Simulation summary

We ran HSE12 on cubic Be5Pt in F-43m, No. 216 ((001)-plane biaxial strain: -2.4%) and found that its calculated energy gap is 0.42 eV.
When trigonal IrKS2 in P3m1, No. 156 is calculated with PBEsol, the directionally averaged hole effective mass (harmonic mean) is 0.962 m0.
When rhombohedral AuCaGaPd in R3m, No. 160 is calculated with r²SCAN, the basal-plane ρ_e-ph at room temperature is 12.81 μΩ·cm, the 300 K lattice-scattering resistivity along c is 51.37 μΩ·cm, the electron-phonon coupling constant λ is 0.596 and the average distance an electron travels between collisions at room temperature is 6.561 nm.
We ran HISS on monoclinic GePb5Sn2 in Pm, No. 6 and found that its calculated energy gap is 0.00 eV.